Formula	Symmetry	System	Method	Remark	Result
TaW2	Fd-3m	in the unit cell of TaV2	r²SCAN	-	phonon-limited resistivity at 300 K 55.8 μΩ cm
NaGaP2Se3S3	P1	-	HSE06+D3	-	volume 23.1 Å³/atom
ScAlO3	Pmn21	-	r²SCAN	doubtful	hole mass (harmonic mean over directions) 2.484 m_e
Cu2CdGeSe2S2	P1	-	PET-OMat-S (machine-learned potential)	-	shear modulus (Hill average) 24.30 GPa; Young's modulus (Hill average) 64.29 GPa; highest zone-centre vibration of the computed cell 315.9 cm⁻¹; energy of mixing from Cu2CdGeSe4 and Cu2CdGeS4 in the I-4 structure 3.283 meV/atom; Poisson's ratio (Hill average) 0.323; longitudinal speed of sound in a polycrystal 4.300 km/s
LiYSSe	R3m	-	r²SCAN+D3(BJ)	-	formation energy -2.11 eV/atom
Ti3NbN4	Pm-3m	-	GAM	-	Poisson's ratio (Hill average) 0.239; longitudinal speed of sound in a polycrystal 8.930 km/s; transverse speed of sound in a polycrystal 5.227 km/s; elastic Debye temperature 800.8 K
27R-SiC	R3m	+1.5% uniaxial strain along [1-100]	MEAM (force field)	-	lowest optical phonon at the zone centre (negative if imaginary) 78.67 cm⁻¹
AlIn3	P63/mmc	-	PBEsol	-	density 6.539 g/cm³; mean distance to the nearest neighbour 3.171 Å; lattice constant a 6.431 Å; lattice constant c 5.267 Å; mean distance from Al to its 12 nearest neighbours 3.210 Å; mean distance from In to its 12 nearest neighbours 3.222 Å